{"formula": "RuAl", "sg": "Pm-3m", "case": "dissolved Ta, rich limits set by the pure elements or spontaneous vacancies, ignoring other compounds", "xc": "r2SCAN meta-GGA", "remark": "this method missed its lab check; this route is in doubt", "Q (V_Ru mechanism, equilibrium, Ru-rich, from the most stable site) [eV]": 6.22, "equilibrium activation energy Q for diffusion via Al vacancies in the Ru-rich limit, measured from its lowest-energy site [eV]": 6.67, "equilibrium activation energy Q for diffusion via Ru vacancies in the Al-rich limit, measured from its lowest-energy site [eV]": 2.29, "Q (V_Al mechanism, equilibrium, Al-rich, from the most stable site) [eV]": 8.43}